Simulation summary

r2SCAN meta-GGA run on BaNi12B6 (R-3m, rhombohedral), point defect P(i) (remark: with one B atom pushed out of its site) finished: ΔV on adding one P atom = 15.5 Å^3
r2SCAN+rVV10 run on BaInAlTe4 (P4/nbm) finished: net magnetic moment μ = 0.00 Bohr magnetons per atom
r2SCAN meta-GGA run on Pd8Ge2Sb (C2/m) finished: net magnetic moment μ = 0.00 Bohr magnetons per atom
r2SCAN meta-GGA run on Sr4ZnSi3 (Amm2, orthorhombic) finished: cell volume per atom = 28.8 Å^3/atom